Crystal	Case	Theory	Remark	Result
the aqueous cleavage of the Si-N bond of Si(NHSiH3)3-NH2 (a cluster model of silicon nitride) by water (helped by ethylenediamine)	3 further explicit waters, etchant at 1 mol/L, associative path	PBE0-D3(BJ)/SMD//B3LYP-D4	this method missed its lab check	G_rel of the reactant complex (RC) at 25 °C, with the infinitely separated reactants set to zero 15.0 kJ mol⁻¹; Gibbs free energy of the first transition state (Si-O bond formation and H transfer) relative to the separated reactants at 25 °C 57.8 kJ mol⁻¹; G_rel of the 1st intermediate (adduct, T = 25 °C, referenced to separated reactants) 50.7 kJ mol⁻¹; Gibbs energy ΔG of transition state 2 (transfer of hydrogen) relative to the infinitely separated reactants at 25 °C 52.6 kJ mol⁻¹; second-intermediate free energy referenced to the free reactants (adduct, 25 °C) 17.1 kJ mol⁻¹; ΔG(separated reactants → product complex) at 25 °C -45.4 kJ mol⁻¹
aqueous cleavage of the Ge-Ge bond of GeH2(GeH3)-GeH3 (a cluster model of germanium) by HF with HCl	3 further explicit waters, etchant at 1 mol/L, its parts already together, direct path with no adduct	ωB97M-V/SMD//B3LYP-D4	this method missed its lab check	G_rel of the reactant complex (RC) at 25 °C, with the infinitely separated reactants set to zero 30.2 kJ mol⁻¹; Gibbs free energy of the transition state (Ge–F formation, Ge–Ge cleavage and 2 H transfers) relative to the separated reactants at 25 °C 162.7 kJ mol⁻¹; ΔG(separated reactants → product complex) at 25 °C 27.0 kJ mol⁻¹
peracetic acid (PAA) oxidation of the Si–Si bond of the Si model cluster SiH₂(OH)–Si(OH)₃ in aqueous solution	3 further explicit waters, etchant at 1 mol/L, multistep oxidation	ωB97M-V/SMD//B3LYP-D4	this method missed its lab check	G_rel of the reactant complex (RC) at 25 °C, with the infinitely separated reactants set to zero 9.8 kJ mol⁻¹; relative Gibbs energy of TS1 (Si-O formation, 25 °C, separated reactants taken as zero) 75.1 kJ mol⁻¹; free energy of the intermediate before bond cleavage with respect to the isolated reactants at 25 °C 63.9 kJ mol⁻¹; relative free energy ΔG of transition state 2 (Si–O formation with rupture of Si–Si and O–O) at 25 °C with the separated reactants taken as zero 66.9 kJ mol⁻¹; ΔG(separated reactants → product complex) at 25 °C -580.1 kJ mol⁻¹
Si-N cleavage reaction in silicon nitride wet etching by aqueous NH₂O⁻ (model cluster Si(NHSiH₃)₂(OH)-NHSiH₃)	3 further explicit waters, etchant at 1 mol/L, associative path	ωB97M-V/C-PCM//B3LYP-D4	this method missed its lab check	G_rel of the reactant complex (RC) at 25 °C, with the infinitely separated reactants set to zero -24.5 kJ mol⁻¹; relative Gibbs energy of TS1 (Si-O formation, 25 °C, separated reactants taken as zero) 24.6 kJ mol⁻¹; G_rel of the 1st intermediate (adduct, T = 25 °C, referenced to separated reactants) 6.6 kJ mol⁻¹; Gibbs energy ΔG of transition state 2 (transfer of hydrogen) relative to the infinitely separated reactants at 25 °C 25.2 kJ mol⁻¹; second-intermediate free energy referenced to the free reactants (adduct, 25 °C) 25.8 kJ mol⁻¹; ΔG(TS3, Si–N cleavage) vs. separated reactants at 25 °C 29.8 kJ mol⁻¹